First-principles data

TiAgCu4 (F-43m) (+1.5% shear strain between [001] and [110]) was studied in DFT (PBEsol) (remark: without LO-TO splitting), where its highest zone-center phonon equals 367 cm-1. FeSi-type RuSi (P213) (-1% uniaxial strain along [110]) was studied in PET-MAD-S 1.6 (machine-learned potential), where its lowest optical phonon at the zone centre (negative if imaginary) equals 135.0 cm⁻¹. InCu3O2 (R-3m) was studied in DFT (PBEsol), where its volume equals 15.4 Å³/atom. Within DFT (PBEsol), YHfZr2 (Cmmm) is found to have a density of 7.928 g/cm³, a mean distance to the nearest neighbour of 3.196 Å, a lattice constant a of 6.443 Å, a lattice constant b of 9.150 Å, a lattice constant c of 3.196 Å and a mean distance from the Y site to its 12 nearest neighbours of 3.218 Å. P3O4Br (P4/mmm) was studied in LAK, where its calculated band gap equals 0.00 eV. Within r2SCAN meta-GGA, NbRhCu4 (F-43m) (at 9 GPa) (remark: without LO-TO splitting) is found to have a highest zone-center phonon of 417 cm-1. Within HSE06 hybrid DFT, monoclinic Ag2CO3 (-0.75% biaxial strain in the (010) plane) is found to have a lowest optical phonon at the zone centre (negative if imaginary) of 19.86 cm⁻¹. LaNiCuSi2 (I-4m2) was studied in HSE06 hybrid DFT, where its calculated band gap equals 0.00 eV.